SevenNet-0 (machine-learned potential) gives InTe [Fm-3m] (+1% biaxial strain in the (001) plane) a ΔE vs. the undeformed cell of 1.243 meV per atom and an average in-plane normal stress (+ tensile, − compressive) of 0.634 GPa.
PET-OMat-S (machine-learned potential) predicts that NiCoB2 [#31] (under uniaxial strain of -1.5% in the [100] direction, other dimensions fixed) has a ΔE vs. the undeformed cell of 2.403 meV per atom and a σ (uniaxial, tension positive) of -6.575 GPa.
r²SCAN+rVV10 predicts that graphite (C) [#194] (under biaxial strain of +3% in the (0001) plane, other dimensions fixed) has a ΔE vs. the undeformed cell of 58.84 meV per atom and an average in-plane normal stress (+ tensile, − compressive) of 33.74 GPa.
LDA gives Ti2SrBaO6 [#123] (under biaxial strain of +1.5% in the (001) plane, other dimensions fixed) a ΔE vs. the undeformed cell of 7.096 meV per atom and an average in-plane normal stress (+ tensile, − compressive) of 6.524 GPa.
PET-OMat-S (machine-learned potential) gives Cu2NiCo [#156] (under biaxial strain of -3% in the (0001) plane, other dimensions fixed) a ΔE vs. the undeformed cell of 29.25 meV per atom and an average in-plane normal stress (+ tensile, − compressive) of -15.00 GPa.
PBE gives SnRu2SeS2 [#7] (+1% biaxial strain parallel to (010)) a ΔE vs. the undeformed cell of 2.413 meV per atom and an average in-plane normal stress (+ tensile, − compressive) of 2.229 GPa.
PET-OMAD-S (machine-learned potential) gives WNbC [#156] (-0.5% axial strain in the [11-20] direction) a ΔE vs. the undeformed cell of 0.334 meV per atom and a σ (uniaxial, tension positive) of -1.586 GPa.
RPBE predicts that AlSc3N4 [#65] (+0.8% biaxial strain parallel to (001)) has a ΔE vs. the undeformed cell of 2.031 meV per atom and an average in-plane normal stress (+ tensile, − compressive) of 3.604 GPa.
Tersoff (force field) gives 4H-SiC [P63mc] (-1.2% biaxial strain in the (0001) plane) a ΔE vs. the undeformed cell of 5.669 meV per atom and an average in-plane normal stress (+ tensile, − compressive) of -7.677 GPa.
PET-MAD-S 1.6+D3(BJ) (machine-learned potential) predicts that Hf2ZrBa3O9 [#123] (-3% axial strain in the [001] direction) has a ΔE vs. the undeformed cell of 14.05 meV per atom and a σ (uniaxial, tension positive) of -10.70 GPa.
CHGNet 0.3.0 (machine-learned potential) predicts that CoCuYBaO5 [#99] (+2% axial strain in the [100] direction) has a ΔE vs. the undeformed cell of 1.496 meV per atom and a σ (uniaxial, tension positive) of 1.581 GPa.
MACE-MPA-0 (machine-learned potential) predicts that Cr2WNbN2 [#129] (+1.5% biaxial strain parallel to (100)) has a ΔE vs. the undeformed cell of 5.289 meV per atom and an average in-plane normal stress (+ tensile, − compressive) of 4.840 GPa.
MACE-MPA-0 (machine-learned potential) gives Ga2FeMnF10 [#12] (under biaxial strain of +3% in the (001) plane, other dimensions fixed) a ΔE vs. the undeformed cell of 14.92 meV per atom and an average in-plane normal stress (+ tensile, − compressive) of 5.484 GPa.
PET-OMat-S (machine-learned potential) predicts that a sheet of CdMnCl4 (-1% uniaxial strain in its plane, at right angles to a shortest lattice vector) has a ΔE vs. the undeformed cell of 0.357 meV per atom and a uniaxial stress as force per unit width (positive for tension) of -0.272 N/m.
PET-MAD-S 1.6 (machine-learned potential) gives SnSi9 [#160] (+0.75% shear, axes [11-20] and [0001]) a ΔE vs. the undeformed cell of 0.204 meV per atom and a shear stress component of 0.345 GPa.
SevenNet-l3i5 (machine-learned potential) predicts that Mn2SeTe [#187] (-2.4% axial strain in the [0001] direction) has a ΔE vs. the undeformed cell of 0.747 meV per atom and a σ (uniaxial, tension positive) of -0.452 GPa.